an O vacancy near the interface of HfSiO4 on Si(001), 0.7 Å into the amorphous HfSiO4 from interface 2, the lower (001) face of Si against HfSiO4, at a site bonded to 2 Hf + 1 Si / r2SCAN meta-GGA (remark: one site in one model; shallow levels aren't counted) / defect charge stable across the Si bandgap: 0.00 e
Si dangling bond (backed by three O) with B in place of the Si near the interface of nitrided SiO2 on Si(001), at a depth of 5.9 Å in amorphous SiO2 from interface 1 / HSE06 hybrid DFT (remark: one site in one model; shallow levels aren't counted) / defect charge stable across the Si bandgap: 0.00 e